Compound	Space group	experiment	Functional	Remark	Energy of formation [eV/atom]
CdZnSSe	P3m1	-	DFT (PBE)	-	-0.65
B4 N3 Sb1	P3m1	-	MS2	doubtful: it includes the strain energy of another functional's geometry	-0.23
Sr2ScTaO6	Pmm2	-	DFT (PBEsol)	-	-3.24
mercury zinc sulfide (HgZnS2)	P6_3mc	-	PET-OMat-S (machine-learned potential)	-	-0.44
scandium lanthanum aluminum oxide (Sc2LaAlO6)	R3	-	DFT (PBE)	-	-3.25
cesium molybdenum indium fluoride (CsMoIn2F6)	Fm-3m	-	r2SCAN meta-GGA	-	-2.24
MnP-type PdSi	Pnma	formation enthalpy -54 kJ/mol	DFT (PBE)	-	-0.53
Cd1 I2 Mg3 N2	Cmm2	-	r2SCAN meta-GGA	doubtful: it includes the strain energy of another functional's geometry	-0.67